Calculations on Sn5GeSi3C3 (space group #8) with MACE-MPA-0 (machine-learned potential) yield a GH of 33.49 GPa, a VRH Young's modulus of 89.37 GPa, a maximum phonon frequency at Γ (simulation cell) of 494.9 cm⁻¹, a ΔH_mix relative to Ge2SiC (R3m) and Sn2SiC (R3m) of -34.11 meV/atom, a Poisson's ratio (Hill) of 0.334 and a calculated Vickers hardness (empirical relation) of 5.057 GPa.

Calculations on ZrTaAlC (space group #186) with PET-OMat-S (machine-learned potential) yield a GH of 100.1 GPa, a VRH Young's modulus of 244.9 GPa, a C11 of 274.6 GPa, a C12 of 81.07 GPa, a C13 of 86.03 GPa and a C33 of 273.6 GPa.

With PET-OMAD-S (machine-learned potential), we obtain for NbPt2Al3 (space group P4/mmm) a GH of 55.35 GPa, a VRH Young's modulus of 149.9 GPa, a C11 of 225.2 GPa, a C12 of 136.6 GPa, a C13 of 152.8 GPa and a C33 of 204.7 GPa.

With PET-OMAD-S (machine-learned potential), we obtain for SrRu2Si2 (space group I4/mmm) a GH of 64.75 GPa, a VRH Young's modulus of 157.9 GPa, a C11 of 212.9 GPa, a C12 of 73.47 GPa, a C13 of 55.47 GPa and a C33 of 106.5 GPa.